Simulation summary

We ran transition-state theory on HSE06-D3(BJ)//r²SCAN+rVV10 on the etch step (*Si)2(*SiH)Si(NH2) + H2O(g) + H2O(g) → (*Si)(*SiH)Si(NH2)(OH) + *SiH + H2O(g) (H2O breaking the Si-Si back bond, with a second H2O as the proton's relay) on Si(100)-2×1 with each dimer capped by one NH2 and one H and all NH2 aligned along one side of the row (supercell cross-section 1.18 nm²) (remark: r2SCAN+rVV10 missed its lab check on barriers) and found that its log10 of the elementary-step rate constant in s⁻¹ from the adsorbed state at T = 25 °C is -18.6, its log10 of the elementary-step rate constant in s⁻¹ from the adsorbed state at T = 250 °C is -5.8 and its log10 of the elementary-step rate constant in s⁻¹ from the adsorbed state at T = 600 °C is 1.0.
We ran transition-state theory on RPBE//r²SCAN+rVV10 on the reaction O-BCl2* + H2O → O-BCl(OH)* + HCl (co-reactant's ligand exchange; following O-H* + BCl3 → O-BCl2* + HCl; the grafted B is bonded to one O of the surface) on α-cristobalite SiO2(101) with 4.9 single Si-OH groups per nm² (periodic surface cell, 1.63 nm²) (remark: r2SCAN+rVV10 missed its lab check on barriers) and found that its log10 k_ads→TS (k in s⁻¹) at 300 °C is 9.3 and its log10 k_ads→TS (k in s⁻¹) at 400 °C is 9.7.
We ran transition-state theory on r²SCAN+rVV10 on the reaction NH3(g) → NH2* + H* (dissociative adsorption) at the two atoms of one dimer (bare Ge and bare Ge) on otherwise H-covered Si(001)-2×1 (2.36 nm² cell) (remark: this method missed its lab check on barriers) and found that its log10 k_ads→TS (k in s⁻¹) at 800 °C is 7.3 and its log10 k_ads→TS (k in s⁻¹) at 1000 °C is 8.1.